Computed values

cubic Ca<sub>4</sub>S<sub>3</sub>O (#221); revPBE+D3(BJ); ΔE<sub>f</sub> -2.4 eV per atom
tetragonal SrCu<sub>2</sub>P<sub>2</sub> (#139); PBEsol (remark: without LO-TO splitting); highest-frequency Γ mode without LO–TO splitting 322 cm-1